Calculated properties

monoclinic ZrO2 [P21/c], Cl on O's site next to interstitial F, charge +1, spin 1/2, on the O site with 3 Zr at a mean 2.09 Å, about C1 symmetry, nucleus: Zr with 7 O at 2.06 to 2.26 Å, 2.26 Å from the atom with the most spin by PBEsol on HSE06 geometries (remark: this charge is never the stable one; the isotropic part is numerically unsure by about 3 MHz; the isotropic part lacks core polarization) => isotropic ⁹¹Zr HFCC 6.52 MHz